Simulation summary

At the RPBE on rescaled r2SCAN geometries level, a free-standing 1.07 nm thick (001) film of TiSi2 (No. 70) (axes chosen so that a < b < c, 5-atomic-layer slab, ordered hydrogen overlayer on the upper surface, coverage 5.1 atoms nm⁻², 300 K, current in the [1-10] direction) (remark: not checked against measurements; for the clean film: functionals differ widely on its moments) shows a fraction of the adsorbate-free film's ballistic conductance along the same lattice direction of 0.972.
At the PBEsol on rescaled r2SCAN geometries level, a free-standing 0.66 nm thick (100) film of CoSi (No. 198) (ordered adsorption of 5.2 H atoms per nm² on the upper surface of a film 12 atomic layers thick, both surfaces ending in Co/Si and cut 0.87 Å above the next Co/Si layer, current flow at 300 K along the in-plane <100> direction that conducts less) (remark: not checked against measurements; for the clean film: functionals differ widely on its moments) shows a fraction of the adsorbate-free film's ballistic conductance along the same lattice direction of 0.854.
At the r²SCAN level, a free-standing 0.71 nm thick (111) film of Al3Sc (Pm-3m) (3 atomic layers, with 3.5 Cl atoms/nm² adsorbed in an ordered layer on the top face, 300 K, current along [10-1]) (remark: not checked against measurements; for the clean film: very sensitive to the Fermi level) shows a fraction of the adsorbate-free film's ballistic conductance along the same lattice direction of 0.910.
At the PBEsol on rescaled r2SCAN geometries level, a free-standing 0.8 nm thick (0001) film of MoP (No. 187) (5 atomic layers, Mo-terminated on both sides, ordered N adlayer of 5.5 atoms/nm² on the top surface, T = 300 K, transport along [1-100]) (remark: not checked against measurements; for the clean film: functionals differ widely on its moments) shows a fraction of the adsorbate-free film's ballistic conductance along the same lattice direction of 0.462.
According to r²SCAN, a free-standing 0.84 nm thick (001) film of NiSi (No. 62) (conduction along [100] at 300 K, slab of 12 atomic layers cleaved to leave Si 0.59 Å above the underlying Ni plane on each face, ordered array of 5.9 F adatoms per nm² on the upper face) (remark: not checked against measurements; for the clean film: a slightly lower magnetic state may exist) has a fraction of the adsorbate-free film's ballistic conductance along the same lattice direction of 0.827.
According to PBEsol on rescaled r2SCAN geometries, a free-standing 1.1 nm thick (111) film of Rh (Fm-3m) (5 atomic layers, with 8 F atoms/nm² adsorbed in an ordered layer on the top face, 300 K, current along [1-21]) (remark: not checked against measurements; for the clean film: functionals differ widely on its moments) has a fraction of the adsorbate-free film's ballistic conductance along the same lattice direction of 0.807.
At the r²SCAN level, a free-standing 1.1 nm thick (100) film of Mo (No. 229) (7 atomic planes, ordered array of 10.1 F adatoms per nm² on the upper surface, at 300 K, current flow in the [001] direction) (remark: not checked against measurements; its moments are unsure; a lower magnetic state may have been missed; for the clean film: magnetic here, unlike the bulk, perhaps spuriously; for the clean film: functionals differ widely on its moments) shows a fraction of the adsorbate-free film's ballistic conductance along the same lattice direction of 1.05.
According to PBEsol on rescaled r2SCAN geometries, a free-standing 0.78 nm thick (001) film of MoSi2 (No. 139) (conduction along [110] at 300 K, slab of 6 atomic layers cleaved to leave Si 1.29 Å above the underlying Mo plane on each face, ordered array of 9.7 N adatoms per nm² on the upper face) (remark: not checked against measurements; for the clean film: very sensitive to the Fermi level) has a fraction of the adsorbate-free film's ballistic conductance along the same lattice direction of 1.51.
At the r²SCAN level, a free-standing 1.09 nm thick (110) film of Ir (No. 225) (8 atomic planes, ordered array of 9.5 Cl adatoms per nm² on the upper surface, at 300 K, current flow in the [1-10] direction) (remark: not checked against measurements; magnetic here, unlike the bulk, perhaps spuriously; functionals differ widely on its moments; the adsorbed atoms are so close that they probably repel and overlap; for the clean film: a lower magnetic state may have been missed) shows a fraction of the adsorbate-free film's ballistic conductance along the same lattice direction of 0.891.
At the r²SCAN level, a free-standing 0.59 nm thick (001) film of NbAs (No. 109) (4 atomic layers thick, inequivalent surfaces, Nb-terminated top covered by an ordered oxygen overlayer at 8.3 atoms nm⁻², T = 300 K, current ∥ the less conductive in-plane ⟨100⟩ axis) (remark: not checked against measurements; for the clean film: magnetic here, unlike the bulk, perhaps spuriously) shows a fraction of the adsorbate-free film's ballistic conductance along the same lattice direction of 1.19.
At the PBEsol on rescaled r2SCAN geometries level, a free-standing 0.72 nm thick (100) film of NiAl (Pm-3m) (5 atomic layers, both faces Al-terminated, with 6.1 H atoms/nm² adsorbed in an ordered layer on the top face, 300 K, current along [011]) (remark: not checked against measurements; for the clean film: a slightly lower magnetic state may exist) shows a fraction of the adsorbate-free film's ballistic conductance along the same lattice direction of 0.666.
According to RPBE on rescaled r2SCAN geometries, a free-standing 1.9 nm thick (110) film of RuAl (No. 221) (9 atomic planes, ordered array of 7.9 N adatoms per nm² on the upper surface, at 300 K, current flow in the [1-10] direction) (remark: not checked against measurements; for the clean film: functionals differ widely on its moments) has a fraction of the adsorbate-free film's ballistic conductance along the same lattice direction of 0.769.
At the r²SCAN level, a free-standing 0.62 nm thick (111) film of NiSi2 (No. 225) (conduction along [10-1] at 300 K, slab of 6 atomic layers cleaved to leave Si 0.78 Å above the underlying Ni plane on each face, ordered array of 8 N adatoms per nm² on the upper face) (remark: not checked against measurements; the adsorbed layer is unstable against desorbing as molecules; for the clean film: a slightly lower magnetic state may exist) shows a fraction of the adsorbate-free film's ballistic conductance along the same lattice direction of 0.669.